Task: estimate the r²SCAN+rVV10 result for the Ir_Ta defect (6-fold site) in TaN (tantalum nitride) (space group P-62m) (substitution level 1/18) (remark: doubtful: it includes the strain energy of another functional's geometry).
Answer: substitution energy 5.1 eV

Q: What does vdW-DF3-opt2 give for As substituting for S (site 1 of 6) in TaMoS3Te (space group Pm) (1 in 12)?
A: The substitution energy is 1.9 eV.

Task: estimate the HSE06 result for the Si_As defect in AsCZr3 (space group Cmcm) (substitution level 1/6).
Answer: substitution energy 1.1 eV

Task: estimate the PET-OMAD-S (machine-learned potential) result for the Cl_Te defect (site 2 of 2) in Pd13Te3 (space group Fd-3m) (substitution level 1/6).
Answer: substitution energy 1.9 eV

Task: estimate the r2SCAN result for the Hf_Sc defect (6-fold site) in CoGeSc2Si (space group C2/m) (substitution level 1/12).
Answer: substitution energy 0.4 eV

Task: estimate the BEEF-vdW result for the Te_Sb defect in AgFr3K2Sb2 (space group R-3m) (substitution level 1/8) (remark: doubtful: it includes the strain energy of another functional's geometry).
Answer: substitution energy -0.4 eV

Task: estimate the r2SCAN result for a vanadium-for-silicon substitution in AlB2-type yttrium disilicide (substitution level 1/24) (remark: doubtful).
Answer: substitution energy -0.2 eV

Task: estimate the MACE-MPA-0+D3(BJ) (machine-learned potential) result for Bi substituting for Ti in Ti3InN (space group R-3m) (1 in 21).
Answer: substitution energy 3.6 eV

Task: estimate the MACE-MPA-0 (machine-learned potential) result for the Mn_Ni defect (next to 4 Al and 8 Ni) in Al3Ni5 (space group Cmmm) (substitution level 1/20).
Answer: substitution energy 0.4 eV

Task: estimate the PET-MAD-S 1.6 (machine-learned potential) result for the Hg_B defect (site 3 of 5) in B5GaP6 (space group P1) (substitution level 1/10).
Answer: substitution energy 3.5 eV

Task: estimate the PBEsol result for the Te_P defect (next to 4 In) in Ga5In2P3Sb4 (space group Cm) (substitution level 1/9) (remark: doubtful: it includes the strain energy of another functional's geometry).
Answer: substitution energy 0.4 eV

Q: What does r²SCAN+SOC give for Nb substituting for Ta in Ti3TaIn2 (space group P4/mmm) (1 in 4) (remark: doubtful: it includes the strain energy of another functional's geometry)?
A: The substitution energy is -0.1 eV.

Task: estimate the HSE06 result for the Li_Ga defect in Cu6GaZn (space group P-6m2) (substitution level 1/6).
Answer: substitution energy 0.4 eV

Task: estimate the PBEsol result for the Li_Co defect in CoSiTi (space group P-62m) (substitution level 1/9).
Answer: substitution energy 1.4 eV

Task: estimate the PET-MAD-S 1.6 (machine-learned potential) result for As substituting for Sb in A15 V3Sb (space group Pm-3n) (1 in 8).
Answer: substitution energy -0.9 eV

Task: estimate the LDA result for the I_Se defect in Cu5OSe2 (space group P2_1/m) (substitution level 1/8) (remark: doubtful: it includes the strain energy of another functional's geometry).
Answer: substitution energy -0.3 eV

Q: What does HSE06 give for the Ni_Rh defect (site 2 of 2) in NbRh (space group Pmma) (substitution level 1/12) (remark: doubtful: it includes the strain energy of another functional's geometry)?
A: The substitution energy is 1.0 eV.

Q: What does r2SCAN give for the Sb_Cr defect (next to 5 Cr and 7 Ga) in Cr3Ga4 (space group C2/m) (substitution level 1/18) (remark: doubtful: the reference from which the result counts may be unsound)?
A: The substitution energy is 0.3 eV.

Task: estimate the N12 result for the Sn_Sb defect (site 3 of 4) in AsIn6PSb4 (space group P1) (substitution level 1/8).
Answer: substitution energy 0.8 eV

Q: What does WC give for the Zn_Cu defect in CuHfInSe4 (space group Imma) (substitution level 1/4) (remark: doubtful: it includes the strain energy of another functional's geometry)?
A: The substitution energy is -0.6 eV.

Q: What does HSE06+D3(BJ) give for the Sn_As defect in As2Bi4Se3 (space group P-3m1) (substitution level 1/8) (remark: doubtful: it includes the strain energy of another functional's geometry)?
A: The substitution energy is 1.3 eV.

Q: What does PBEsol give for the H_O defect (4-fold site) in α-zinc orthovanadate (substitution level 1/16)?
A: The substitution energy is 4.6 eV.

Task: estimate the SCAN+rVV10 result for the I_Cl defect (3-fold site) in BeCl3Cs (space group C2/m) (substitution level 1/18) (remark: doubtful: it includes the strain energy of another functional's geometry).
Answer: substitution energy 1.4 eV

Q: What does PET-MAD-S 1.6 (machine-learned potential) give for Al substituting for Si (site 5 of 8) in GeSi4C2 (space group Cm) (1 in 24)?
A: The substitution energy is 0.9 eV.

Q: What does r²SCAN+D3(BJ) give for Si substituting for Se in stannite Cu2CdSnSe4 (space group I-42m) (1 in 16)?
A: The substitution energy is 2.5 eV.

Task: estimate the PBEsol result for Cl substituting for F in MnTiF6 (space group Fm-3m) (1 in 24).
Answer: substitution energy 2.4 eV

Q: What does r2SCAN give for the Pb_In defect in In3Pd2Sc3 (space group P-62m) (substitution level 1/9)?
A: The substitution energy is 0.2 eV.

Task: estimate the PET-OMat-S (machine-learned potential) result for the Cu_Pd defect (10-fold site) in Pd5S2 (space group P-1) (substitution level 1/20).
Answer: substitution energy 0.1 eV

Q: What does LDA give for the Ga_Zn defect (site 3 of 3) in SrZn11 (space group I4_1/amd) (substitution level 1/22) (remark: doubtful: it includes the strain energy of another functional's geometry)?
A: The substitution energy is -0.2 eV.

Q: What does r2SCAN give for Pd substituting for Ni in TiRh2Ni (space group P4/mmm) (1 in 8)?
A: The substitution energy is 0.0 eV.

Q: What does optB88-vdW give for the Ga_Zn defect in Mg4NiZn (space group Fmmm) (substitution level 1/4) (remark: doubtful: it includes the strain energy of another functional's geometry)?
A: The substitution energy is -0.2 eV.

Q: What does PET-OMat-S (machine-learned potential) give for the Pb_In defect in B2GaInNb4 (space group P-6m2) (substitution level 1/4)?
A: The substitution energy is 0.3 eV.